| formula | symmetry | system | method | defect formation enthalpy ΔH_f [eV] |
|---|---|---|---|---|
| baddeleyite-type NbON | P21/c | neutral Nb vacancy, Nb-rich | r²SCAN | 10.01 |
| cadmium thiogallate (CdGa₂S₄) | - | neutral vacancy on the S sublattice, sulfur-rich environment | HSE | 2.79 |
| ordered Mg₀.₇₅Cd₀.₂₅Se | P4̄3m, No. 215 | neutral vacancy on the Cd sublattice, cadmium-rich environment | r²SCAN+rVV10 | 4.39 |
| Tl2SiSe3 | P-1 | neutral Se vacancy, Se-rich | r²SCAN | 1.94 |
| delafossite LuAgO₂ | - | neutral vacancy on the O sublattice, oxygen-rich environment | r²SCAN | 4.68 |
| BiGeTe3 | R-3 | neutral Ge vacancy, Ge-rich | r²SCAN+rVV10 | 1.49 |
| Sn₃S₄ | C2/m, No. 12 | neutral vacancy on the S sublattice, sulfur-rich environment | HSE06+D3 | 1.48 |
| Sr₃MoN₄ | Pbca, No. 61 | neutral vacancy on the N sublattice, nitrogen-rich environment | r²SCAN | 3.15 |
| GeAs₄Se₈ | F4̄3m, No. 216 | neutral vacancy on the Ge sublattice, germanium-rich environment | r²SCAN+rVV10 | 1.58 |
| Pd₂Zn | Pnma, No. 62 | neutral vacancy on the Pd sublattice, palladium-rich environment | r²SCAN | 1.28 |
| PtSnO₄ | I4₁md, No. 109 | neutral vacancy on the O sublattice, oxygen-rich environment | r²SCAN | 3.38 |
| Tb₂PtCu | Pmc2₁, No. 26 | neutral vacancy on the Cu sublattice, copper-rich environment | r²SCAN | 0.88 |
| Zr₃NbC₄ | C2/m, No. 12 | neutral vacancy on the C sublattice, carbon-rich environment | r²SCAN | 0.78 |
| Ca3TeO6 | P21/c | neutral O vacancy, O-rich | r²SCAN+rVV10 | 4.06 |
| orthorhombic LaLuO₃ | - | neutral vacancy on the Lu sublattice, lutetium-rich environment | r²SCAN | 13.64 |
| ordered Ta₀.₅Nb₀.₅O₂ | C2/m, No. 12 | neutral vacancy on the Nb sublattice, niobium-rich environment | r²SCAN | 1.78 |
| Ta₂W₃N₆ | P6₃/mcm, No. 193 | neutral vacancy on the N sublattice, nitrogen-rich environment | r²SCAN | 3.13 |
| AgCu₂AsTe₄ | I4̄2m, No. 121 | neutral vacancy on the Te sublattice, tellurium-rich environment | r²SCAN+rVV10 | 1.19 |
| alpha-AgSbS₂ | C2/c, No. 15 | neutral vacancy on the Sb sublattice, antimony-rich environment | r²SCAN+rVV10 | 2.33 |
| MnRhAl₂ | I4/mmm, No. 139 | neutral vacancy on the Mn sublattice, manganese-rich environment | r²SCAN | 0.12 |
| La₈MgAl₇O₂₄ | Pm3̄m, No. 221 | neutral vacancy on the O sublattice, oxygen-rich environment | r²SCAN | 0.28 |
| Nb₄VGe₃ | I4/mcm, No. 140 | neutral vacancy on the Nb sublattice, niobium-rich environment | r²SCAN | 2.35 |
| FePd₃ | I4/mmm, No. 139 | neutral vacancy on the Fe sublattice, iron-rich environment | r²SCAN | 1.92 |
| AgCu3In4Te8 | P1 | neutral Te vacancy, Te-rich | r²SCAN+rVV10 | 2.08 |